First-principles data

We ran r²SCAN+SOC on the hafnium niobium nitride HfNb₂N in P4/nmm and found that its formation energy is -0.90 eV per atom.

When double perovskite Ba₂LuNbO₆ is calculated with HSE06, the formation energy is -3.22 eV per atom.